thermal ALD of NiSi on Ni/Si-terminated NiSi(111) from Ni(dmap)2, then SiH2Cl2 (doses: 10 Pa for 2 s then 100 Pa for 10 s, with 5 s purges, dmap: 1-dimethylamino-2-propoxide) was studied in a mean-field microkinetic model on RPBE//rev-vdW-DF2 (worse than guessing on published processes) (remark: this model missed its lab check; the precursor already loosens a ligand as it lands; the model has no sink for the precursor's carbon, so any that stays limits growth; saturation is unsure, as dense layers rebuild the surface; no growth of NiSi, with solid SiO2 favoured; that may be false, as this functional puts deposition too far uphill; not yet steady), where its net Ni GPC at 200 °C equals 0.00 atoms/nm², its net Si GPC at 200 °C equals 0.00 atoms/nm², its net Ni GPC at 300 °C equals 0.00 atoms/nm², its net Si GPC at 300 °C equals 0.00 atoms/nm², its net Ni GPC at 400 °C equals 0.00 atoms/nm² and its net Si GPC at 400 °C equals 0.00 atoms/nm². thermal ALD of NiSi2 on Si-terminated NiSi2(111) from Ni(dmap)2, then SiH2Cl2 (doses: 10 Pa for 2 s then 100 Pa for 10 s, with 5 s purges, dmap: 1-dimethylamino-2-propoxide) was studied in a mean-field microkinetic model on r²SCAN+rVV10//rev-vdW-DF2 (worse than guessing on published processes) (remark: this model missed its lab check; growth from the precursor alone may be false; the model has no sink for the precursor's carbon, so any that stays limits growth; some by-products' volatility is assumed; saturation is unsure, as dense layers rebuild the surface; no growth of NiSi2, with solid SiO2 favoured; that may be false, as this functional puts deposition too far uphill), where its net Ni GPC at 100 °C equals 0.00 atoms/nm² and its net Si GPC at 100 °C equals 0.00 atoms/nm². thermal ALD of Ni2Si on Ni-terminated δ-Ni2Si(100) (axes b < a < c) from Ni(iPr-dad)2, then Si3H8 (doses: 10 Pa for 2 s then 100 Pa for 10 s, with 5 s purges, iPr-dad: 1,4-diisopropyl-1,4-diazabutadiene) was studied in a mean-field microkinetic model on rev-vdW-DF2 (worse than guessing on published processes) (remark: this model missed its lab check; growth from the precursor alone may be false; the model has no sink for the precursor's carbon, so any that stays limits growth; saturation is unsure, as dense layers rebuild the surface; no growth of Ni2Si, with solid C favoured; that may be false, as this functional puts deposition too far uphill; not yet steady), where its net Ni GPC at 100 °C equals 0.00 atoms/nm² and its net Si GPC at 100 °C equals 0.0058 atoms/nm².